DFT results

We ran r2SCAN+rVV10 on a threefold-coordinated N with a dangling bond (bonded to three Ga) near Si$_3$N$_4$/Al$_{0.25}$Ga$_{0.75}$N interfaces on polar Al$_{0.25}$Ga$_{0.75}$N faces (0.9 Å into the Al0.25Ga0.75N from interface 2, the N face, (000-1), of Al0.25Ga0.75N against Si3N4, total charge 0, reaction: N-H + H′2 → N-H′ + HH′) (remark: one path at one site in one model; an end point may not be fully relaxed; the path dips below its end; not checked against measurements) and found that its final-state energy relative to the isolated neutral passivated site and gas-phase H$_2$ is 0.72 eV.
We ran r2SCAN+rVV10 on threefold-coordinated Ge atom bonded to two Ge and one O, close to the GeO$_2$/Ge(001) interface (0.9 Å into the Ge from interface 1, total charge 0, reaction: Ge-H + H′2 → Ge-H′ + HH′) (remark: one path at one site in one model; an end point may not be fully relaxed; the path dips below its end; not checked against measurements) and found that its final-state energy relative to the isolated neutral passivated site and gas-phase H$_2$ is 0.06 eV.
We ran r2SCAN+rVV10 on a (Si2Ga)≡N• dangling bond near the Si$_3$N$_4$/polar GaN interfaces (1.3 Å into the amorphous Si3N4 from interface 1, the Ga face, (0001), of GaN against Si3N4, total charge 0, reaction: N-H + H′2 → N-H′ + HH′) (remark: one path at one site in one model; an end point may not be fully relaxed; the path dips below its end; not checked against measurements) and found that its final-state energy relative to the isolated neutral passivated site and gas-phase H$_2$ is 1.09 eV.